Simulation summary

Crystal	Symmetry	Case	Theory	Remark	Result	experimental value
chromium(311) surface	No. 229	6.4 Å film	MS1	doubtful: it includes the strain energy of another functional's geometry	surface formation energy 3.9 J/m^2	Cr (Im-3m): mean surface energy = 2.3 J/m² (solid at melting point)
Li5NaO6	No. 155	-	r²SCAN50	-	calculated band gap 8.2 eV	-
CuGe4La2Pt(010) surface	No. 38	6.5 Å film	HSE	doubtful: it includes the strain energy of another functional's geometry	surface formation energy 1.2 J/m^2	-
Ru4CoNi2	Fmm2	-	r²SCAN	-	cell parameter a 3.723 Å; b 3.722 Å; c-axis lattice parameter 24.98 Å; crystal density 11.14 g/cm^3; average distance from each atom to its closest neighbor 2.545 Å; mean nearest-neighbour (NN) distance of ruthenium for a coordination number of 8 2.600 Å	-
ordered AlAs0.5Sb0.5	No. 156	neutral V(As) defect (site 2 of 2), 32-atom cell	r²SCAN	doubtful: the moment doesn't fit the electron count, so bands are partly filled on this k-mesh	net spin magnetisation per cell 0.778 Bohr magnetons; maximum site-projected spin moment 0.086 Bohr magnetons	-
CaLa2Mg	No. 123	-	HSE	-	average DOS within approximately ±0.4 eV of the Fermi level 0.830 states/eV per atom	-
AgCu3Ni8Sn4	No. 123	Zn(Sn) defect (next to 4 Ag, 2 Cu and 8 Ni), 1 in 8	r²SCAN	-	average DOS within approximately ±0.4 eV of the Fermi level 0.483 states/eV per atom	-
GeSb3Zr5	No. 193	Ga(Ge) defect, 1 in 4	GGA-PBEsol	-	average DOS within approximately ±0.4 eV of the Fermi level 0.462 states/eV per atom	-